DFT results

Compound	Symmetry	System	Functional	Remark	Result
interstitial Cl in amorphous In-Zn oxide (In:Zn = 1:5)	-	mean over sites	HSE06 (relaxed in HSE06) + transition-state theory with r2SCAN prefactors	a learned potential made the glass; not checked against measurements; a lower hop is often missed; one hop doesn't show how mobile it is	log10(rate/s⁻¹) of the lowest-barrier Cl hop to a new site, q = -1, T = 100 °C -5.1; log10(rate/s⁻¹) of the lowest-barrier Cl hop to a new site, q = -1, T = 250 °C 0.2; log10(rate/s⁻¹) of the lowest-barrier Cl hop to a new site, q = -1, T = 400 °C 3.1
H-passivated Si(111) (initially one H per top-layer Si) with HCl added at a coverage of 1.7 nm⁻²	-	recoil ejection of H from the surface, H recoil perpendicular to and away from the surface, outermost site, 1 H–Si surface bond, cell area 1.15 nm², 0 K	DFT-r2SCAN	Bader's method divides the host's own bonds unreliably	average net atomic charge (Bader) per Si atom bonded to it before the recoil is applied 1.37 e
amorphous oxide with a metal composition of In:Ga:Zn = 4:1:1	-	In atom (bonded to 6 O; 3.91 Å from the defect) at interstitial H (charge -1; as a hydroxyl; nearest metals Ga at 2.5 Å, Ga at 2.5 Å, In at 2.6 Å, In at 2.7 Å and In at 2.8 Å)	HSE06 on r2SCAN geometries	such values missed their lab check, which had only other elements; a learned potential made the glass; the structure isn't a minimum in HSE06; metals trap two of the electrons, and in HSE06 such forms are almost never as stable as charge +1	C_Q(¹¹⁵In) -170 MHz
clean (110)-oriented molybdenum surface	-	one impact of a neutral 25 eV Kr atom, incident perpendicular to a 0 K slab, targeted 0.1 Å from the uppermost Mo atom, undeflected path passing 0.10 Å from a top Mo atom and 1.47 Å from one 2.1 Å below the top, at the instant of peak force on the projectile	RPBE on r2SCAN geometries	not checked against measurements; one trajectory, not a mean	E_pot − E_pot(slab at rest, projectile at ∞) 15.40 eV
WN	Pm-3m	interstitial Fe	optB86b-vdW on r2SCAN geometries	not checked against measurements	solution energy of Fe relative to bulk Fe 0.39 eV
wurtzite AlN	-	Zn–Mg complex (Zn_{Al}–Mg_{Al}), charge -1, spin 1/2, about Cs symmetry, nucleus: Al with 4 N at 1.86 to 1.90 Å, 1.86 Å from the atom with the most spin, mean of 2 alike	r2SCAN on HSE06 geometries	-	²⁷Al nuclear quadrupole coupling constant (NQCC) 3.19 MHz; site spin magnetisation (Voronoi-cell integration) -0.003 electrons
clean CuO(111)	-	reaction CuCl2(TMEDA)* + 2 H* (on O) → Cu vacancy holding 2 H + CuCl2(TMEDA)(g) (TMEDA = tetramethylethylenediamine) at a top Cu atom (originally bonded to 3 O), periodic surface cell, 1.39 nm² in area	r2SCAN+rVV10	not checked against measurements; a state may be metastable; another spin state is close in energy; r2SCAN+rVV10 distorts this crystal's cell	energy cost of releasing the etch product from the surface into the gas phase 2.83 eV
Zr diffusion in bulk hcp Ru	-	-	DFT-r2SCAN	this method missed its lab check	energy of substitutional Zr above the most favourable Zr configuration there 0.00 eV; energy of substitutional Zr paired with an Ru-site vacancy, relative to the lowest-energy Zr state there 2.40 eV
(101) surface of α-cristobalite SiO2 with 4.9 Q³ silanols/nm²	-	loss peak (mostly the O-H stretch of OH bonded to Si) in the infrared difference spectrum (after less before, reacting groups only, field normal to the surface, 20 cm-1 line width) of the step La-O-H* + HfCl4 → La-O-HfCl3* + HCl (earlier: LaCp3 binds at O-H and loses Cp as CpH, then H2O replaces the grafted group's Cp with OH, releasing CpH (twice)), computational cell 1.6 nm² in area	r2SCAN+rVV10	not checked against measurements; other bonds also changed, which the equation doesn't show; the product may have lower forms	lost infrared intensity, normalised to one cell and quoted for a single line of matching height 45 km/mol
interstitially incorporated H close to where an amorphous Al2O3 film meets a single layer of WSe2	-	0.4 Å into the monolayer WSe2 from interface 2, bonded to 1 O at charge +1, bonded to 1 Al at charge -1, Fermi level at the VBM of monolayer WSe2, against H2 molecules	HSE06+D3(BJ)	one site in one model; not checked against measurements	ΔHf (q = 0) 1.93 eV
one Co atom adsorbed on the Pt(111) slab with an applied equibiaxial tensile strain of 1.5%	-	-	RPBE	not checked against measurements	hopping diffusion barrier E_hop along the lowest-barrier direction 0.221 eV
GaN	P6_3mc	Li_Ga at the perfect basal screw dislocation, Burgers vector 1/3⟨11-20⟩, line along ⟨11-20⟩, core structure: shuffle set, in the middle of a six-membered ring, one defect per 12.7 Å of line	DFT-r2SCAN	this method missed its lab check in Si	Eb to the dislocation (Eb > 0 attractive), EF − E_VBM = 0.16 eV 1.62 eV; Eb to the dislocation (Eb > 0 attractive), EF − E_VBM = 2.15 eV 0.98 eV
polar o-phase (Pca21) ZrO2 (111) film with 6 layers of metal ions and vacuum on both sides	-	polar axis c, 1 OH⁻ on the positive face and 1 H⁺ on the negative face, with 2 La for Zr and 1 O vacancy per 46 Å² cell, dopants in the middle layers	r2SCAN+rVV10	not checked against measurements; the doped film is only metastable	energy of solution of lanthanum from hexagonal La2O3, forming monoclinic ZrO2 0.429 eV per La
Ga-Zn-O in the amorphous phase (Ga:Zn at. ratio 1:2)	-	O atom (bonded to 4 Zn; 3.11 Å from the defect) at an O vacancy holding one H (charge +1; as H on metal; the missing O was bonded to 4 Zn; nearest metals Zn at 1.7 Å, Zn at 2.0 Å, Zn at 2.2 Å, Zn at 2.7 Å and Zn at 3.2 Å)	DFT-r2SCAN	not checked against measurements; a learned potential made the glass; without the cell's charged background, about 0.2 eV higher per unit of positive charge; with the core hole its sign may differ	initial-state O 1s binding energy relative to the average for oxygen in the defect-free film 0.21 eV; initial-state O 1s core-level binding energy shift relative to the same atom in the defect-free structure -0.01 eV
LaF3 surface with (0001) orientation	-	ligand transfer F* + BCl3 → Cl* + BFCl2, which hands Cl to a top La atom (originally bonded to 9 F; already with 2 Cl in place of as many F), periodic surface cell, 1.33 nm² in area	HSE06-D3(BJ)//r2SCAN+rVV10	r2SCAN+rVV10 missed its lab check on barriers; a more strongly bound state lies off this path; other bonds change too; the saddle may be that of another motion	overall energy barrier, desorption included (largest energy rise from any state to any later state) 0.54 eV
Pca2₁ Hf0.5Zr0.5O2 with 6.25% Al on cation sites and 3.12% H on anion sites	-	stress-free, Hf15Zr15Al2O62H2 SQS supercell, one configuration	r2SCAN+rVV10	-	V per cation 33.15 Å³; average polar anion displacement relative to the fluorite structure 0.243 Å
aqueous cleavage of the Hf-O bond of Hf(OH)3-OTi(OH)3 (a cluster model of doped or mixed HfO2) by F⁻	-	3 additional explicit H₂O, etchant at 1 mol L⁻¹, path starting with binding of the new group at the metal center	PBE0-D3(BJ)/SMD//B3LYP-D4	this method missed its lab check; includes the metal's uptake of water; the metal may hold too few waters; forms with a further bridge, which can be much lower, were left out	G(TS1) − G(separated reactants) for Hf–F formation at 25 °C 7.7 kJ mol⁻¹; free energy at 25 °C of the intermediate with the bond unbroken and a new non-aqua ligand on the metal centre, relative to the isolated reactants -62.4 kJ mol⁻¹; G_rel(TS2) at 25 °C (Hf–O bond rupture, isolated reactants = 0) 1.1 kJ mol⁻¹
Ir(Me-amd)(CO)2 adsorbed on Ir(111) precovered with 7.4 Si per nm²	-	1.61 nm² cell, Me-amd: N,N'-dimethylacetamidinate	r2SCAN+rVV10//rev-vdW-DF2	the same calculation in rev-vdW-DF2 missed its lab check on clean surfaces; the surface itself rearranges; it binds differently on the clean surface	change in adsorption energy relative to the clean surface (positive = weaker binding) 0.28 eV
monoclinic ZrO2	P21/c	Ag on Zr's site, charge 0, spin 1/2, about C1 symmetry, nucleus: Ag with 4 O at 1.94 to 2.01 Å, part of the defect, 3.02 Å from the atom with the most spin	r2SCAN on HSE06 geometries	transition-metal guests' couplings missed their lab check; a lower, rearranged state exists	isotropic ¹⁰⁷Ag hf constant 0.95 MHz; axial component b of the ¹⁰⁷Ag hyperfine tensor (A∥ = A_iso + 2b) -0.48 MHz
aqueous conversion of [Ni(HO2)(H2O2)(O2)(H2O)3] (octahedral, quartet, ligand bound by 2 O and 1 OH, protonated at O ×2 and coordinated O) to [Ni(HO2)(H2O2)(O2)(H2O)2] (square pyramidal, doublet, ligand bound by 2 O and 1 OH, protonated at O ×2 and coordinated O)	-	balanced by liquid water; ligand, in any protonation state: peroxide	PBE0-D3(BJ)/SMD//B3LYP-D4 with no outer waters	not checked against measurements; a ligand is largely a radical, so the oxidation state is only formal	standard Gibbs free energy change at 25 °C 23.7 kJ mol⁻¹
Ga-Zn-O in the amorphous phase (Ga:Zn at. ratio 5:1)	-	O atom (bonded to 3 Ga; 2.84 Å from the defect) at interstitial H (charge +1; as a hydroxyl; nearest metals Ga at 2.4 Å, Ga at 2.5 Å, Ga at 2.9 Å, Ga at 3.1 Å and Zn at 3.3 Å)	LAK on r2SCAN geometries	such values missed their lab check; a learned potential made the glass	NQCC C_Q for ¹⁷O 5.20 MHz
amorphous Al2O3 on β-Ga2O3(-201)	-	O atom (bonded to 3 Al at 1.75 to 1.89 Å; 4.4 Å from the defect's centre; 1.0 Å into the amorphous Al2O3 from the interface) at an O vacancy (charge +2; 1.0 Å into the amorphous Al2O3 from the interface) in a stack	r2SCAN ΔSCF on HSE06 geometries	atoms' shifts narrowly missed their lab check; one small model of the interface; the glass has partly ordered; includes this model's interface dipole	core-level O 1s binding-energy shift relative to the mean line inside the β-Ga2O3 without the defect 1.27 eV
(100) germanium with a 2×1 dimer reconstruction and every dimer atom singly Cl-terminated	-	etch step (*Ge)2(*GeCl)GeCl + HF(g) → (*Ge)2GeClF + *GeHCl (HF breaking the Ge-Ge dimer bond), simulation box with 1.28 nm² in-plane area	r2SCAN+rVV10	this method missed its lab check on barriers	ΔE‡ relative to the adsorbed reactants 1.56 eV; overall reaction barrier, taken as the greatest climb from any state to one after it 1.56 eV
reaction RhCp(CO)2* → Rh(cyclo[CCHCHCHCH])(CO)2* + H* on Rh(111) precovered with 7.6 CO per nm²	-	slab area 1.57 × 10⁻¹⁴ cm² per cell	harmonic transition-state theory on RPBE//rev-vdW-DF2	may be too fast, as any rise to the separated fragments isn't counted	log10 of the forward rate coefficient in s⁻¹ at 200 °C -2.7; log10 of the forward rate coefficient in s⁻¹ at 300 °C 0.0; log10 of the forward rate coefficient in s⁻¹ at 400 °C 1.9; log10(reaction probability per collision from the gas) at 300 °C, site blocking by the layer ignored -19.1
polar orthorhombic (Pca21) Hf0.5Zr0.5O2 with Ba on 6.25% of the cation sites and compensating vacancies on 3.12% of the O sites	-	(001) film at 0% biaxial strain, one quasi-random Hf15Zr15Ba2O62 cell	r2SCAN+rVV10	-	mean net Bader charge of Ba 1.53 e; mean net Bader charge of Hf 2.72 e; mean net Bader charge of Zr 2.67 e; mean net Bader charge of O -1.35 e
substitution of Si by Sb at the coincidence interface formed by the Si-terminated (111) surface of NiSi2 and the Ta-terminated (0001) surface of WC-type TaN	-	areal solute density 1/0.88 nm⁻², commensurate 7:12 surface cells, θ = 10.9°, ε(TaN) = -1%, -1%	DFT-r2SCAN	this method missed its lab check; an idealized interface, with no sites tried inside the TaN; the host has moments that may be an artifact; the conductor would break within itself first	Δ(2γ_int) per solute atom in the Rice-Wang model, solute on the NiSi2 fracture surface (negative = embrittling) -1.68 eV; change in work of separation per unit area, solute on the NiSi2 fracture surface -0.31 J m-2
interstitial H in amorphous In2O3 (in cells of 150 atoms)	-	electron chemical potential at the CBM, ½H2 as the reservoir	HISS	a learned potential made the glass; not checked against measurements	std. dev. over samples of E_f at the most stable site, charge +1 0.13 eV; sample-to-sample standard deviation of the defect formation energy at the lowest-energy site (q = -1, only hydride configurations counted at q = -1) 0.26 eV
In-Ga-O in the amorphous phase (In:Ga at. ratio 1:5)	-	Ga atom (neighbours O at 1.85, 1.86 and 1.87 Å; H at 1.55 Å; nearest metal Ga at 3.04 Å; 1.55 Å from the defect) at an O vacancy holding one H (charge +1; as H on metal; the missing O was bonded to 3 Ga; nearest metals Ga at 1.9 Å, Ga at 2.1 Å, Ga at 2.4 Å, Ga at 3.4 Å and Ga at 3.6 Å)	HSE06 on r2SCAN geometries	such values missed their lab check; a learned potential made the glass; includes a lasting rearrangement of the glass	C_Q (e²qQ/h) of ⁷¹Ga -25.3 MHz; quadrupolar asymmetry 0.78
CF4(ads) on clean Ni(111)	-	non-dissociative adsorption, θ = 1.20 nm⁻²	vdW-DF2	the same calculation in r2SCAN+rVV10 missed its lab check	energy of adsorption, negative when adsorption is favorable -0.17 eV
Ga-Zn-O in the amorphous phase (Ga:Zn at. ratio 2:1)	-	O atom (neighbours Ga at 1.86 Å (which has 4 O), Ga at 1.87 Å (4 O), Ga at 1.88 Å (4 O)), quenched, defect-free, sample ID 8, 1 eV broadening applied, energy calibrant: measured ZnO peak	r2SCAN with a full core hole	not checked against measurements; a learned potential made the glass	O K-edge absorption cross section at the 1st of 3 peaks 1.22 Mb; oxygen K-edge photoabsorption cross section at peak 2 of 3 1.17 Mb; O K-edge XAS peak height (absolute cross section, 3rd of 3 peaks) 0.42 Mb
Zn on Hf's site near the interface of amorphous HfO2 on amorphous InGaZn4O7	-	2.5 Å into the amorphous HfO2 from interface 1, at a site bonded to 7 O, Fermi level at the VBM of amorphous InGaZn4O7, against hcp Zn and hcp Hf	DFT-HSE06	one site in one model; not converged with the cell's size; a hybrid's energy for a metal is a doubtful reference; not checked against measurements	ΔHf (q = +2) 5.65 eV
the gas-phase reaction InMe2(GeH3) → InMe2 + GeH3	-	-	a collision-limit estimate on ωB97M(2)//PBE0-D3(BJ)	not checked against measurements	upper-bound log10 k(p→∞) at 200 °C, with k in s⁻¹ -10.9; upper-bound log10 k(p→∞) at 300 °C, with k in s⁻¹ -5.9; upper-bound log10 k(p→∞) at 400 °C, with k in s⁻¹ -2.4